Simulation summary

Compound	Symmetry	System	experimental value	Functional	Computed band-gap energy [eV]
VCoSi	F-43m	+3% (001) biaxial strain, out-of-plane dimension fixed	-	DFT-PBEsol	0.45
rock-salt CaO	Fm-3m	-	band gap 7.0 eV	GW (G0W0 from PBE)	5.93
SnWO5	Pm	-3.6% uniaxial strain along [001]	-	DFT-PBE	0.71
Ga3NPAs	Cm	+2% biaxial strain in the (001) plane, other dimensions held	-	DFT-PBEsol	0.00
TaSbO5	Pm	(001) in-plane biaxial strain of -1.5%	-	DFT-PBEsol	1.57
TlO4Cl	F-43m	(110) in-plane biaxial strain of +2.25%	-	HSE06@PBE	6.15
ordered Hf0.75Zr0.25O2	P-42m	(001) in-plane biaxial strain of +2.4%	-	HSE06@PBE	5.92
θ-TaN	P-6m2	+1.6% uniaxial strain along [1-100]	unstrained TaN (ε, hexagonal B35): band gap 0 eV (a metal, no gap)	revPBE	0.00